Simulation summary

orthorhombic LiCNS(010) surface [Pnma], d_slab = 9.1 Å; hybrid DFT (HSE06); E_vac − E_VBM 6.80 eV
tetragonal TaNbC2(101) surface [I41/amd], d_slab = 11.9 Å; hybrid DFT (HSE06); WF 3.67 eV